Calculated properties

formula; space group; case; method; remark; spin density integrated over the atom's Voronoi cell [electrons]
rutile (titanium(IV) oxide); -; Ru replacing Ti (RuTi), charge 0, spin 1, about D2h symmetry, nucleus: Ti with 6 O at 1.91 to 1.99 Å, 3.59 Å from the atom with the most spin, mean of 4 alike; r2SCAN on HSE06 geometries; -; 0.013
monoclinic hafnium(IV) oxide; -; H-Zr pair (Hᵢ–Zr_Hf), charge 0, spin 1/2, about C1 symmetry, nucleus: Hf with 7 O at 2.05 to 2.25 Å, 3.34 Å from the atom with the most spin; PBEsol on HSE06 geometries; this charge is never the stable one; 0.037
4H-carborundum; -; Ti-Si pair (TiSi–SiC), 4H polytype, charge +3, spin 1/2, on the quasi-cubic site of C and the quasi-cubic site of Si, about Cs symmetry, nucleus: Si with 4 C at 1.88 to 1.91 Å, 5.08 Å from the atom with the most spin, mean of 2 alike; DD-PBE0 on HSE06 geometries; the ground state is unsure; 0.013
zinc-blende GaAs; F-43m; Be on Ga's site next to a vacancy of As, charge -1, spin 1/2, about Cs symmetry, nucleus: Ga with 3 As at 2.51 to 2.64 Å and 1 Ga at 2.85 Å, 3.55 Å from the atom with the most spin, mean of 2 alike; r2SCAN on HSE06 geometries; this charge is never the stable one; 0.040